r2SCAN molecular dynamics run on Si(110), with one H on each top Si atom, then modified (added HF: 2.4 per nm²), recoil ejection of SiF3 from the surface, kick along the outward normal to the group SiF3 as a whole, which has 1 Si-Si bond to the surface and whose Si lies 0.95 Å below the highest atom, 1.25 nm² cell at 0 K, one trajectory after a recoil of 5.433 eV finished: kinetic energy of the SiF3 centre-of-mass motion normal to the surface after 14.8 fs = 4.76 eV, kinetic energy of the SiF3 centre-of-mass motion normal to the surface after 31.3 fs = 3.66 eV, kinetic energy of the SiF3 centre-of-mass motion normal to the surface after 50.8 fs = 2.57 eV, kinetic energy of the SiF3 centre-of-mass motion normal to the surface after 73.3 fs = 1.65 eV, kinetic energy of the SiF3 centre-of-mass motion normal to the surface after 101.8 fs = 0.99 eV
CCSD(T)//ωB97X-D3(BJ) run on gas-phase dissociative electron attachment e⁻ + GeCl2(SMe2) → GeCl(SMe2) + Cl⁻ (remark: not checked against measurements) finished: thermodynamic energy threshold E_thr at 0 K = 0.47 eV
PW6B95-D3(BJ)//ωB97X-D3(BJ) run on product complex of the gas-phase ligand exchange W((CH3)3CN)2(N(CH3)2)2 + AlH3 → WH((CH3)3CN)2(N(CH3)2) + AlH2(N(CH3)2), in the singlet electronic state (remark: not checked against measurements) finished: enthalpy change from the free reactants at 298 K = -197.3 kJ mol⁻¹
DFT (PBEsol) run on (101) surface of α-cristobalite SiO2 with 4.9 Q³ silanols/nm², band of the antisymmetric Si-C stretch of CH3 bonded to Si (mixed with the rock of CH3 bonded to Si; skeletal bend at Si bonded to two C, N and O; one mode per cell) at the reacting site after the step O-H* + SiMe3(NEt2) → O-SiMe2(NEt2)* + CH4, A_cell = 1.6 nm² (remark: such values missed their lab check in r2SCAN+rVV10; the product may have lower forms) finished: ν̃_harm = 787 1/cm
r2SCAN on PBEsol geometries run on titanium disilicide (TiSi2) (space group #70), argon atoms randomly occupying silicon lattice sites, Si-site fraction 9%, overall site fraction 6.2/100 (remark: many defects may have changed form on relaxing) finished: estimated relative weight of Ti states in the Fermi-level PDOS = 81 %, estimated relative weight of Si states in the Fermi-level PDOS = 17 %, estimated relative weight of Ar states in the Fermi-level PDOS = 2 %
DFT (PBEsol) run on 8-formula-unit BaTiO3 perovskite supercell with 1 La substituted for Ba and 1 N for O, lowest-energy configuration found, zero stress, space group Cm, pseudocubic axes with a ≤ b ≤ c (remark: not checked against measurements) finished: length of lattice vector a = 3.965 Å, b lattice parameter = 3.965 Å, unit-cell dimension c = 4.010 Å, volume per f.u. = 63.03 Å³, average inter-octahedral bond angle at the shared anions = 172.7 deg, maximum absolute deviation of the lattice angles α, β, γ from 90° = 0.1 deg
r2SCAN+rVV10 run on zinc blende Al0.75Sc0.25N with Mg on 2.08% of the cation sites and Zr on 2.08% of the cation sites, stress-free, one quasi-random Al34Sc12ZrMgN48 cell finished: volume/cation = 22.93 Å³
DFT (PBEsol) run on hydroxylated α-Al2O3(0001), with 15.3 bridging OH per nm², band of the O-H stretch of hydrogen-bonded OH bonded to three Al (one mode per cell) at the reacting site after the step O-SiMe3* + AlMe3 → O-AlMe2* + SiMe4 (earlier: SiMe3(NMe2) binds at O-H and loses NMe2 as HNMe2), 1.4 nm² cell (remark: not checked against measurements; the product may have lower forms) finished: out-of-plane IR intensity per cell = 9.7 km/mol